Calculated properties

ordered Si0.5Ge0.5 in P6_3/mmc by PET-OMat-S (machine-learned potential) -> total-energy difference E − E_Cm 371.2 meV atom⁻¹
ordered Mg0.5Zn0.5O in R-3m by PBE+D3(BJ) (remark: doubtful: it includes the strain energy of another functional's geometry) -> total-energy difference E − E_Cm -15.93 meV atom⁻¹
O5 Ta2 in Pmmn by SevenNet-l3i5+D3(BJ) (machine-learned potential) -> total-energy difference E − E_Cm -47.33 meV atom⁻¹
ordered Si0.5Sn0.5 in P6_3mc by PET-OMat-S (machine-learned potential) -> total-energy difference E − E_Cm 19.43 meV atom⁻¹